Calculated properties

r2SCAN on HSE06 geometries predicts that Mg_Hf-W_Hf in HfZrO4 (Pc, monoclinic) (polar orthorhombic phase, Hf and Zr in alternate (001) planes, charge -2, spin 1, about C1 symmetry, nucleus: W with 7 O at 2.02 to 2.29 Å, part of the defect and with the most spin) (remark: transition-metal guests' couplings missed their lab check; the orbital term is left out, and may be large; the isotropic part lacks core polarization; in a test radical the isotropic part was over 25% off the all-electron value) has an axial part b of the tungsten-183 hyperfine interaction (A∥ = a_iso + 2b) of 8.33 MHz.
rev-vdW-DF2 predicts that an extra B atom at an interstitial site inside free-standing monolayer InSe (remark: the same atoms are lower as another defect; not checked against measurements) has a binding energy of the free neutral atom to the sheet (positive if bound) of 2.51 eV.
r2SCAN ΔSCF on r2SCAN+rVV10 geometries predicts that an F atom (bonded to Hf of the surface) of reacted TaF5 (split into F4Ta (on Hf and O) and F (on Hf)) on clean m-HfO2(-111) (surface coverage 0.76 nm⁻²) (remark: its lab check passed, but had no case like this; other products may be lower) has an EB(F 1s) (adsorbate-free surface E_vac = 0, calibrated to one experimental line) of 689.19 eV.
HISS + transition-state theory with a kT/h prefactor predicts that a C₃≡Si• centre near the nitrided SiO2/4H-SiC interfaces on the polar faces (0.7 Å into the 4H-SiC from interface 1, the Si face, (0001), of 4H-SiC against nitrided SiO2, total charge 0, reaction: Si-F + H2O → Si-OH + HF) (remark: one path at one site in one model; an end point may not be fully relaxed; not checked against measurements) has a log10 of the ZPE-corrected reverse rate constant in s⁻¹ at 125 °C of -6.5 and a log10 of the ZPE-corrected reverse rate constant in s⁻¹ at 400 °C of 1.7.
rev-vdW-DF2 predicts that the band of the O-H stretch of weakly hydrogen-bonded OH bonded to Hf and Si (one mode per cell) at the reacting site after the step O-HfI3* + NH3 → O-HfI2(NH2)* + HI (earlier: HfI4 binds at O-H and loses I as HI) on SiO2(101) (α-cristobalite, 4.9 single silanols/nm²) (1.6 nm² per periodic cell) (remark: the product may have lower forms) has a d_avg of the bonds involved in the stretching mode of 0.982 angstrom.
optB88-vdW//rev-vdW-DF2 predicts that the reaction Ru(cymene)(chd)* → Ru(cyclo[C(CH(CH3)2)CHCHC(CH2)CHCH])(chd)* + H* on Ru(0001) precovered with 5.7 CO per nm² (1.59 nm² cell, chd: 1,3-cyclohexadiene, cymene: p-cymene) (remark: the same calculation in rev-vdW-DF2 missed its lab check on clean surfaces' barriers; any barrier to entering the layer is left out) has an apparent activation barrier, referenced to the gas-phase reactant of -1.40 eV.
HISS gives an N dangling bond (backed by two Si) with added F near the interface of Si3N4 on the polar faces of Al0.25Ga0.75N (1.8 Å into amorphous Si3N4 from interface 2 (N face, (000-1), of Al0.25Ga0.75N)) (remark: one site in one model; the site was built around H, so may be tight; a lower structure may be missing; the passivant doesn't stay bonded at the defect; the defect moves or rebonds away from this site; not checked against measurements) a F binding energy relative to the gas-phase atom (positive when bound, EF midway between the VBM and CBM of Al0.25Ga0.75N) of 2.40 eV and a F binding energy Eb (free-atom reference, positive if bound, EF at the Al0.25Ga0.75N CBM) of 4.70 eV.
PBEsol predicts that adsorbed Cl* on the (111) facet of Rh (Fm-3m, cubic) (unreconstructed vicinal (332), close-packed B-type steps (triangular microfacet), terrace width 12.3 Å, one Cl per 8.0 Å of step length, Cl at a step site bound to 1 step-edge Rh) has a Δz above the unrelaxed step-edge atoms of 1.85 angstrom, a lateral distance from the unrelaxed step edge (positive towards the lower terrace) of 1.06 angstrom and a nearest Cl–Rh separation of 2.22 angstrom.